DFT results

| crystal | case | method | remark | isotropic hyperfine parameter A_iso of ¹⁴N [MHz] | b(¹⁴N) in A∥ = a + 2b [MHz] | ¹⁴N nuclear quadrupole coupling constant [MHz] | Voronoi atomic spin population ρ [electrons] |
|---|---|---|---|---|---|---|---|
| beta-silicon nitride | Al atom occupying a Si lattice site next to a missing N atom, charge +1, spin 1/2, on the N site with 3 Si at a mean 1.73 Å, about Cs symmetry, nucleus: N with 3 Si at 1.69 to 1.76 Å, 1.69 Å from the atom with the most spin, mean of 2 alike, the lower in isotropic coupling's size of 2 such | DD-PBE0 on HSE06 geometries | this charge is never the stable one | 5.43 | 1.46 | -2.28 | 0.026 |